First-principles data

tetragonal RbNa₂MnO₄ (I-4) was studied in r2SCAN meta-GGA, where its net moment equals 0.25 μB/atom.
rhombohedral RuInF₆ (R-3m) was studied in rev-vdW-DF2 (remark: not the ground state), where its net moment equals 0.38 μB/atom.
Within HSE06 hybrid DFT, tetragonal Sr₂HfNbSe₆ (P4/mmm) (remark: doubtful: it includes the strain energy of another functional's geometry) is found to have an energy of formation of -1.38 eV/atom.
trigonal LuAgMo₂O₈ (P-3m1) was studied in DFT (PBEsol) (remark: doubtful), where its hole mass (harmonic mean over directions) equals 8.066 m_e.
Within rVV10, triclinic C₄H₆Cl₁₀Si₄ (P-1) (at 2 GPa) is found to have a mean electron mass of 0.91 m_e.
rhombohedral Sc₂BiSe (R3m) was studied in rSCAN, where its theoretical band gap equals 0.00 eV.
monoclinic KO₃I (P2₁/m) was studied in AM05, where its theoretical smallest direct gap equals 2.784 eV. Measurements on KO3I (P1) find an optical gap of 4.02 eV (single crystal, 298 K, optical absorption edge).
trigonal Ga₄Al₂PSb₅ (P3m1) was studied in DFT (PBEsol), where its bulk modulus equals 56 GPa.
Within optB88-vdW, rhombohedral TlGaSeTe (R3m) (remark: doubtful: it includes the strain energy of another functional's geometry) is found to have an energy of formation of -0.28 eV/atom.
rhombohedral Ga₂SeTe₂ (R3m) (using the Sb₂SeTe₂ cell parameters) was studied in DFT-LDA (remark: doubtful: a control may not isolate what it is meant to, or may not be quite as described), where its density of states within about 0.2 eV of the Fermi level equals 0.403 states/eV per atom.
Within HSE12, Mg2Pb2SSe3 (P3m1) is found to have a theoretical band gap of 2.16 eV.
orthorhombic ordered NbCoGe₀.₅Si₀.₅ (Pmc2₁) (at 4 GPa) was studied in DFT (PBEsol), where its volume equals 13.2 Å³/atom.